DFT results

Cs3Sb2I9 (P-3m1), +1.6% biaxial strain in the (0001) plane; DFT (PBE); theoretical band gap Eg 1.55 eV [measured: unstrained Cs3Sb2I9 (layered perovskite, P-3m1): band gap 2.05 eV]
NaAgO (R3m); HSE06 hybrid DFT; theoretical band gap Eg 0.00 eV
CsLaNb2O7 (P4/mmm), [100] axis strained uniaxially by -2%; HSE06@PBE; theoretical band gap Eg 3.47 eV
LiAg3 (I4/mmm), biaxially strained by +1.5% in the (001) plane; SCAN; theoretical band gap Eg 0.00 eV
Ti4NbN5 (I4/mmm); DFT (PBEsol); theoretical band gap Eg 0.00 eV
W6MoN7 (P-6m2), +3% biaxial strain in the (11-20) plane; DFT (PBE); theoretical band gap Eg 0.00 eV
ordered LiTa0.5Nb0.5O3 (P4/m), under 6 GPa pressure; DFT-LDA; theoretical band gap Eg 1.99 eV
FePd2Pt (Pmmm); r2SCAN meta-GGA; theoretical band gap Eg 0.00 eV
CsNaF2 (P4/mmm); HSEsol; theoretical band gap Eg 5.78 eV
In4P3As (Cm); HSE06@PBE; theoretical band gap Eg 1.02 eV
Zn2STe (P3m1), -1.5% biaxial strain in the (11-20) plane; PBE+D3(BJ); theoretical band gap Eg 0.28 eV [measured: unstrained ZnS0.5Te0.5 (alloy): band gap 2.36 eV]
Zr3Mo2N5 (R-3m), -1.5% (0001) biaxial strain, out-of-plane dimension fixed; optB88-vdW; theoretical band gap Eg 0.00 eV
Mg3CdZn4O8 (Pm), at 12 GPa; HSE06@PBE; theoretical band gap Eg 3.27 eV
VBrCl (Cm); PBE+D3(BJ) (remark: doubtful: the k-points may have missed a band edge, or a crossing of bands); theoretical band gap Eg 1.24 eV
WMoTe4 (P-6m2), +0.5% biaxial strain in the (0001) plane; mBJ; theoretical band gap Eg 0.83 eV
Ba3ZrTi2O9 (Pmm2), at 8 GPa; HSE06 hybrid DFT; theoretical band gap Eg 3.69 eV